Within PBE+D3(BJ), CdSnS2 in R3m is found to have an elastic constant C13 of 16.15 GPa, an elastic constant C33 of 30.60 GPa, an elastic constant C44 of 8.14 GPa and a Poisson's ratio (Hill average) of 0.332. ZnSiN2 in R3m was studied in LDA, where its elastic constant C13 equals 106.8 GPa, its elastic constant C33 equals 404.5 GPa and its elastic constant C44 equals 77.15 GPa. Within rVV10, ScGe2SbTe5 in P3m1 is found to have an elastic constant C13 of 27.13 GPa, an elastic constant C33 of 66.02 GPa and an elastic constant C44 of 25.87 GPa. TaRuRhAl in P4mm was studied in PBEsol, where its elastic constant C13 equals 201.1 GPa, its elastic constant C33 equals 308.0 GPa, its elastic constant C44 equals 113.0 GPa, its Drude plasma energy (mean over directions) equals 4.954 eV, its Drude plasma energy (in the basal plane) equals 4.841 eV and its Drude plasma energy (along c) equals 5.174 eV. Within LDA, InS in P63/mmc is found to have an elastic constant C13 of 18.85 GPa, an elastic constant C33 of 51.53 GPa and an elastic constant C44 of 12.69 GPa. HfSi5N8 in R-3m was studied in PBEsol, where its elastic constant C13 equals 118.0 GPa, its elastic constant C33 equals 527.1 GPa, its elastic constant C44 equals 178.9 GPa, its Poisson's ratio (Hill average) equals 0.212, its longitudinal speed of sound in a polycrystal equals 9.652 km/s and its transverse speed of sound in a polycrystal equals 5.837 km/s. PbTiO2Se in P4mm was studied in PBEsol, where its elastic constant C13 equals 74.11 GPa, its elastic constant C33 equals 104.0 GPa, its elastic constant C44 equals 21.83 GPa, its Poisson's ratio (Hill average) equals 0.340, its longitudinal speed of sound in a polycrystal equals 4.605 km/s and its transverse speed of sound in a polycrystal equals 2.269 km/s. Within PBEsol, wurtzite AlAs in P63mc (fixed GaAs cell) is found to have an elastic constant C13 of 39.52 GPa, an elastic constant C33 of 151.5 GPa, an elastic constant C44 of 30.65 GPa, a longitudinal speed of sound in a polycrystal of 5.822 km/s, a transverse speed of sound in a polycrystal of 3.191 km/s and an elastic Debye temperature of 374.3 K. Experiment gives unstrained AlAs (F-43m) a longitudinal speed of sound of 5.7 km/s (approximate, derived from GaAs/AlAs superlattice line frequencies with elastic model, along growth axis, Raman folded acoustic phonons). Experiment gives unstrained AlAs (cubic, F-43m) a Debye temperature of 417 K (300 K). Hg2SnF6 in P-31m was studied in r2SCAN, where its elastic constant C13 equals 54.82 GPa, its elastic constant C33 equals 42.28 GPa, its elastic constant C44 equals 18.33 GPa, its Poisson's ratio (Hill average) equals 0.394, its longitudinal speed of sound in a polycrystal equals 3.094 km/s and its transverse speed of sound in a polycrystal equals 1.294 km/s. Within PBEsol, ordered Sr0.5Ca0.5Te in P4/mmm is found to have an elastic constant C13 of 11.83 GPa, an elastic constant C33 of 90.23 GPa, an elastic constant C44 of 16.22 GPa, a Poisson's ratio (Hill average) of 0.245, a longitudinal speed of sound in a polycrystal of 3.826 km/s and a transverse speed of sound in a polycrystal of 2.223 km/s. Cd5MgS3Se3 in P3m1 was studied in r2SCAN, where its elastic constant C13 equals 38.78 GPa, its elastic constant C33 equals 88.40 GPa, its elastic constant C44 equals 14.14 GPa, its Poisson's ratio (Hill average) equals 0.364, its longitudinal speed of sound in a polycrystal equals 4.021 km/s and its transverse speed of sound in a polycrystal equals 1.858 km/s. Within PBE+D3(BJ), ReSSe in R3m is found to have an elastic constant C13 of 37.82 GPa, an elastic constant C33 of 62.71 GPa, an elastic constant C44 of 18.04 GPa and a Poisson's ratio (Hill average) of 0.256. Within PBEsol, ScNO4 in I41/amd is found to have an elastic constant C13 of 104.6 GPa, an elastic constant C33 of 489.1 GPa, an elastic constant C44 of 72.21 GPa, a Poisson's ratio (Hill average) of 0.295, a longitudinal speed of sound in a polycrystal of 7.768 km/s and a transverse speed of sound in a polycrystal of 4.188 km/s. HfTaSi2 in P4/mmm was studied in PBEsol, where its elastic constant C13 equals 41.13 GPa, its elastic constant C33 equals 367.9 GPa, its elastic constant C44 equals 26.92 GPa, its Poisson's ratio (Hill average) equals 0.323, its longitudinal speed of sound in a polycrystal equals 4.809 km/s and its transverse speed of sound in a polycrystal equals 2.460 km/s. Within PBEsol, ordered Cd0.2Zn0.8S in R3m is found to have an elastic constant C13 of 62.47 GPa, an elastic constant C33 of 154.7 GPa and an elastic constant C44 of 24.01 GPa. Within PBEsol, Hf2N2S in P-3m1 is found to have an elastic constant C13 of 104.2 GPa, an elastic constant C33 of 281.5 GPa, an elastic constant C44 of 103.4 GPa, a Poisson's ratio (Hill average) of 0.290, a longitudinal speed of sound in a polycrystal of 5.475 km/s and a transverse speed of sound in a polycrystal of 2.976 km/s.